First-principles data

With r²SCAN, we obtain for Hf<sub>4</sub>TiAl<sub>3</sub> (Fmmm) a lattice constant a of 6.157 Å, a lattice constant b of 7.930 Å, a lattice constant c of 12.36 Å, a density of 9.275 g/cm³, a mean distance to the nearest neighbour of 2.925 Å and a shortest distance from Ti to its first shell of neighbours of 2.948 Å.
Calculations on Ge<sub>4</sub>SeTe<sub>3</sub> (Pm) (-1.6% strain applied along the [100] axis) with LDA (remark: doubtful: the gap is so narrow that the bands may be inverted) yield a mean electron effective mass of 0.12 electron masses.
Calculations on Rh<sub>3</sub>AgCu<sub>2</sub>Al<sub>2</sub> (Pmmm) with MACE-MPA-0 (machine-learned potential) (remark: without LO-TO splitting) yield a highest zone-center phonon frequency of 313 cm⁻¹.
Calculations on Rh<sub>2</sub>MnIn (P4/mmm) with PBEsol yield a theoretical band gap of 0.00 eV.